Computed values

transition-state theory on optB88-vdW//r2SCAN+rVV10 predicts that the reaction O-H* + HfCl4 → O-HfCl3* + HCl at a full inhibitor layer of 1,2,4-triazole (bound by triazole + OH* → C2H2N3* + H2O; 3.4 per nm²) on amorphous SiO2 with 4.1 OH per nm² (1.45 nm² cell, gas at 10 Pa) (remark: not checked against measurements; one patch of a glass that a learned potential made; the slab has a lower form; with estimated vibrations) has a log10(r_net / s⁻¹) per site at 150 °C, competing reactions neglected of -15.2, a log10(r_net / s⁻¹) per site at 250 °C, competing reactions neglected of -9.8 and a log10(r_net / s⁻¹) per site at 350 °C, competing reactions neglected of -7.4.